Calculated properties

GaScO<sub>3</sub> in R3c, -1.6% uniaxial strain along [11-20]
functional: PBE
mean electron mass: 0.47 m_e

WSSe, sheet, -2.4% biaxial strain in its plane
functional: r2SCAN
remark: without LO-TO splitting
top optical phonon: 429 cm-1

delafossite AuAlO<sub>2</sub> in R-3m
functional: PBE
volume: 11 Å³/atom

TiSiO<sub>4</sub> (titanium orthosilicate) in Pmma
functional: PBE
remark: doubtful
mean electron mass: 1.38 m_e

ordered In<sub>0.5</sub>Ga<sub>0.5</sub>Se<sub>0.25</sub>Te<sub>0.75</sub> in Fmm2, -2.25% biaxial strain in the (001) plane, other dimensions held
functional: LDA
mean distance to the nearest neighbour: 2.684 Å
shortest distance from Ga to its first shell of neighbours: 2.426 Å
longest distance from Ga to its first shell of neighbours: 2.630 Å

Zr<sub>2</sub>MoHfSi<sub>4</sub> in Pm
functional: LDA
density of states within about 0.2 eV of the Fermi level: 0.546 states/eV per atom

fergusonite yttrium orthoniobate in C2/c
functional: LAK
remark: doubtful: it includes the strain energy of another functional's geometry
energy of formation: -3.5 eV/atom

ordered In<sub>0.5</sub>Al<sub>0.5</sub>P<sub>0.5</sub>As<sub>0.5</sub> in Pmm2
functional: PBE
shear modulus (Hill average): 34.94 GPa
Young's modulus (Hill average): 88.79 GPa
Poisson's ratio (Hill average): 0.271
Vickers hardness (empirical estimate): 5.277 GPa
longitudinal speed of sound in a polycrystal: 5.174 km/s